DFT results

LAK on r2SCAN geometries run on low-density non-crystalline InGaZnO4 (mass density 5.24 g/cm³), O atom (bonded to 1 In, 1 Ga and 1 Zn at 1.82 to 2.09 Å) (the higher in coupling of 2 such), non-defective cell, melt-quench realization 5 (remark: such values missed their lab check; a learned potential made the glass; the sign means little, as η is near 1) finished: ¹⁷O quadrupole coupling C_Q (eQV_zz/h) = 5.08 MHz